Calculations on Ti4Ni3PtGe4 (#215) with SevenNet-0 (machine-learned potential) yield a ΔH_f of -0.72 eV/atom.
Calculations on Rb2ZrSb2 (#72) with DFT-PBEsol yield a ΔH_f of -0.45 eV/atom.